r2SCAN meta-GGA gives monoclinic Pb6Se2STe3 (space group Cm) a mixing energy relative to Pb2SeTe and Pb2STe in the Cm structure of -0.781 meV/atom.